DFT results

Formula; Case; Theory; Nearest-neighbour Ti–Si spacing (minimum) [Å]; Shortest Ti-Ti contact [Å]; Bader charge of the Ti solute [e]; Normal expansion relative to the clean grain boundary [Å]
Ti replacing Si at the (011) twin boundary of C54-type TiSi2; 0.88 solute atoms per nm², with a the shortest axis and c the longest; r²SCAN; 2.47; 2.57; 0.97; 0.04